Simulation summary

At the DFT-r2SCAN level, Mg2Ni3Rh intermetallic [P63/mmc] shows a net magnetic moment of 0.25 μB/atom.
At the r²SCAN+U+rVV10 level, the thallium bismuth manganese bromide TlBiMnBr6 [P-31c] shows a mean Bader basin volume (Tl) of 32.8 Å³, a mean Bader basin volume (Bi) of 22.1 Å³, a mean Bader basin volume (Mn) of 12.4 Å³ and a mean Bader basin volume (Br) of 39.4 Å³.
At the DFT-r2SCAN level, Co2Ni9Zn intermetallic [P4/mmm] shows a site moments (Co) of 2.04 μB and a site moments (Zn) of -0.04 μB.
According to r²SCAN+rVV10, C12H19NO6 [P21] has an electrons per atom (filled shells, N 2p) of 3.7 and a band centre from the valence band top (filled shells, N 2p) of -4.18 eV.